First-principles data

According to rev-vdW-DF2, CHNC adsorbed on the Co/Si termination of CoSi₂(110) has a shortest interfacial C–Co bond, adsorbate C to surface Co of 1.82 Å, a shortest interfacial C–Si bond, adsorbate C to surface Si of 1.90 Å, a d_max(C-N) within the adsorbate of 1.38 Å and a d(C–H) in the adsorbate of 1.10 Å.